Simulation summary

Compound, Case, Method, Remark, Result
P on Zr's site in amorphous Ru50Zr50, mean over sites, r²SCAN, not checked against measurements; a learned potential made the glass; only 1 site gave a value, energy of substitution with P and Zr chemical potentials taken from the bulk elements 0.19 eV
Y at an Ti site in a-Ti38B25N37, site average, RPBE on r2SCAN geometries, not checked against measurements; a learned potential made the glass, energy of substitution with Y and Ti chemical potentials taken from the bulk elements 0.90 eV
Sc-terminated ScSi(010) with one Si atom 2.1 Å below the surface replaced by Ta, "cell axes ordered c < a < b, Ta displaced from the lattice site after relaxation", RPBE on rescaled rev-vdW-DF2 geometries, the same calculation in rev-vdW-DF2 missed its lab check on pure metals; a host atom moved far off its site, "substitution energy E_sub (Ta on the Si site, elemental solid reference states) 3.12 eV"
Si-terminated tetragonal MoSi2(112) surface with one Si atom at 4.4 Å depth replaced by Sc, -, BEEF-vdW on rescaled rev-vdW-DF2 geometries, the same calculation in rev-vdW-DF2 missed its lab check on pure metals, "substitution energy E_sub (Sc on the Si site, elemental solid reference states) 0.90 eV"
single Rh_Si defect 3.2 Å beneath the Si-terminated Mo3Si(110) surface, -, BEEF-vdW on rescaled rev-vdW-DF2 geometries, the same calculation in rev-vdW-DF2 missed its lab check on pure metals, "substitution energy E_sub (Rh on the Si site, elemental solid reference states) 1.27 eV"
K at an Cu site in a-Cu50Zr50, site average, RPBE on r2SCAN geometries, not checked against measurements; a learned potential made the glass, energy of substitution with K and Cu chemical potentials taken from the bulk elements 4.21 eV
Si/Ti-terminated C54-TiSi2(131) surface with one top-plane Ti atom replaced by S, "lattice constants ordered a < b < c, sulfur displaced from the site upon relaxation", rev-vdW-DF2, "this method missed its lab check on pure metals; metastable, as the impurity lies lower away from the site", "substitution energy of S for Ti (S referenced to gas-phase H2S minus H2, Ti to solid Ti) 0.36 eV; energy of the impurity at this site relative to the same kind of site 4.6 Å deep (negative means more stable here) -2.95 eV"
Ru-for-Ti substitution at one site 0.2 Å below the TiN(100) surface, -, rev-vdW-DF2, this method missed its lab check on pure metals, "substitution energy E_sub (Ru on the Ti site, elemental solid reference states) 4.69 eV; energy of the impurity at this site relative to the same kind of site 4.2 Å deep (negative means more stable here) -0.62 eV"
Al-terminated NiAl(100) with one Ni atom 4.3 Å below the surface replaced by Ru, -, r2SCAN+rVV10 on rescaled rev-vdW-DF2 geometries, the same calculation in rev-vdW-DF2 missed its lab check on pure metals; the clean slab may be magnetic, E_f(Ru_Ni) vs. solid Ru and FM bulk Ni -0.06 eV
Si-terminated IrSi(011) with one Ir atom 0.8 Å below the surface replaced by Rh, indexed with b < a < c, r2SCAN+rVV10 on rescaled rev-vdW-DF2 geometries, the same calculation in rev-vdW-DF2 missed its lab check on pure metals, "substitution energy E_sub (Rh on the Ir site, elemental solid reference states) -0.32 eV; energy of the impurity at this site relative to the same kind of site 3.5 Å deep (negative means more stable here) 0.01 eV"
NiSi(010) slab with one Mo atom substituted at the Si site 1.6 Å below its Ni/Si-terminated surface, indexed with b < a < c, RPBE on rescaled rev-vdW-DF2 geometries, "the same calculation in rev-vdW-DF2 missed its lab check on pure metals; a host atom moved far off its site; metastable, as a structure with a displaced host atom lies lower", "substitution energy E_sub (Mo on the Si site, elemental solid reference states) 1.54 eV; energy of the impurity at this site relative to the same kind of site 5.0 Å deep (negative means more stable here) -1.27 eV"
Mg on Ta's site in amorphous Ta40W35Si25, mean over sites, RPBE on r2SCAN geometries, not checked against measurements; a learned potential made the glass; only 2 sites gave a value, energy of substitution with Mg and Ta chemical potentials taken from the bulk elements 1.11 eV
Co/Si-terminated CoSi(100) with one Co atom 3.0 Å below the surface replaced by Rh, -, BEEF-vdW on rescaled rev-vdW-DF2 geometries, the same calculation in rev-vdW-DF2 missed its lab check on pure metals; the clean slab may be magnetic, E_f(Rh_Co) vs. solid Rh and FM bulk Co -0.11 eV
single Zn_Si defect 5.3 Å beneath the Si-terminated ZrSi2(021) surface, setting with b > a > c, BEEF-vdW on rescaled rev-vdW-DF2 geometries, the same calculation in rev-vdW-DF2 missed its lab check on pure metals, "substitution energy E_sub (Zn on the Si site, elemental solid reference states) 0.74 eV"
Si/Ti-terminated TiSi(210) with one Si atom 5.0 Å below the surface replaced by Ru, in the b < c < a setting, BEEF-vdW on rescaled rev-vdW-DF2 geometries, the same calculation in rev-vdW-DF2 missed its lab check on pure metals, "substitution energy E_sub (Ru on the Si site, elemental solid reference states) 1.56 eV"
Si/Ti-terminated Ti5Si3(0001) with one Si atom 2.6 Å below the surface replaced by H, "H at the vacancy edge, cost of creating the vacancy included", rev-vdW-DF2, this method missed its lab check on pure metals, "energy to substitute H for Si, with H from ½ H2(g) and Si returned to Si(s) 2.55 eV; energy of the impurity at this site relative to the same kind of site 5.1 Å deep (negative means more stable here) -0.41 eV"